Computed values

With r²SCAN, we obtain for Sc₃MgC (Pm3̄m, #221) a lightness (L*) of 77, a CIELAB a* of -2, a CIE b* of 1 and a C* (CIELAB color) of 2.
Calculations on YAg2 (I4/mmm) with r²SCAN yield a lightness (L*) of 77, a CIELAB a* of -3, a CIE b* of -2 and a C* (CIELAB color) of 3.
Calculations on Ca₃Mg (Pm3̄m, #221) with r²SCAN yield a lightness (L*) of 91, a CIELAB a* of -4, a CIE b* of 13 and a C* (CIELAB color) of 14.
Calculations on Pd₉ZnIn₂ (P4/mmm, #123) with r²SCAN yield a lightness (L*) of 85, a CIELAB a* of -1, a CIE b* of 6 and a C* (CIELAB color) of 6.
Calculations on Ca3Pt (Cmcm) with r²SCAN+rVV10 yield a lightness (L*) of 83, a CIELAB a* of -1, a CIE b* of 12 and a C* (CIELAB color) of 12.
With r²SCAN, we obtain for Fe₃Co (Imma, #74) a lightness (L*) of 78, a CIELAB a* of 1, a CIE b* of 2 and a C* (CIELAB color) of 2.
With r²SCAN, we obtain for CaY₂MgAu₄ (R3̄m, #166) a lightness (L*) of 74, a CIELAB a* of 17, a CIE b* of 5 and a C* (CIELAB color) of 17.
With r²SCAN, we obtain for Hf₉TiIn₂ (P4/mmm, #123) a lightness (L*) of 80, a CIELAB a* of 0.00, a CIE b* of 4 and a C* (CIELAB color) of 4.
With r²SCAN, we obtain for FeNi (C2/m, #12) a lightness (L*) of 82, a CIELAB a* of 0.00, a CIE b* of 2 and a C* (CIELAB color) of 2.
Calculations on SrAgAl₂ (R3m, #160) with r²SCAN yield a lightness (L*) of 72, a CIELAB a* of 1, a CIE b* of -5 and a C* (CIELAB color) of 5.
Calculations on AgGa5Sn (P4/mmm) with r²SCAN yield a lightness (L*) of 93, a CIELAB a* of 1, a CIE b* of 0.00 and a C* (CIELAB color) of 1.
With r²SCAN, we obtain for Tb3Ni13B2 (P6/mmm) a lightness (L*) of 83, a CIELAB a* of -1, a CIE b* of 3 and a C* (CIELAB color) of 3.
With r²SCAN, we obtain for Ir₂NbGa (P4/mmm, #123) a lightness (L*) of 78, a CIELAB a* of -2, a CIE b* of -4 and a C* (CIELAB color) of 5.
With r²SCAN, we obtain for InTa2S4 (Imm2) a lightness (L*) of 62, a CIELAB a* of 1, a CIE b* of -3 and a C* (CIELAB color) of 3.
With r²SCAN, we obtain for Au₅Ga₂Sn₂ (C2/m, #12) a lightness (L*) of 87, a CIELAB a* of 2, a CIE b* of 3 and a C* (CIELAB color) of 3.
Calculations on Pt₃ZnAl₂ (P4/mmm, #123) with r²SCAN yield a lightness (L*) of 73, a CIELAB a* of 5, a CIE b* of 0.00 and a C* (CIELAB color) of 5.
With r²SCAN, we obtain for Pd₂AgAu (P4/mmm, #123) a lightness (L*) of 79, a CIELAB a* of 0.00, a CIE b* of 3 and a C* (CIELAB color) of 3.
Calculations on Zr₅Sn₃C (P6₃/mcm, #193) with r²SCAN yield a lightness (L*) of 76, a CIELAB a* of -3, a CIE b* of 3 and a C* (CIELAB color) of 4.
Calculations on Sr₄MnFe₃O₁₂ (Im3̄m, #229) with r²SCAN+U yield a lightness (L*) of 53, a CIELAB a* of 7, a CIE b* of -18 and a C* (CIELAB color) of 19.
With r²SCAN, we obtain for Sc₂HfRh (Cmcm, #63) a lightness (L*) of 77, a CIELAB a* of -1, a CIE b* of 5 and a C* (CIELAB color) of 5.
Calculations on Y2PtZn (P21/m) with r²SCAN yield a lightness (L*) of 79, a CIELAB a* of 0.00, a CIE b* of 11 and a C* (CIELAB color) of 11.
With r²SCAN, we obtain for HfPd₂Zn (P4/mmm, #123) a lightness (L*) of 73, a CIELAB a* of -2, a CIE b* of 6 and a C* (CIELAB color) of 6.
With r²SCAN, we obtain for Zr₃PdPt₂In₃ (P6̄2m, #189) a lightness (L*) of 80, a CIELAB a* of -3, a CIE b* of 7 and a C* (CIELAB color) of 7.
With r²SCAN, we obtain for AgMo₆Se₈ (R3̄, #148) a lightness (L*) of 71, a CIELAB a* of 0.00, a CIE b* of 3 and a C* (CIELAB color) of 3.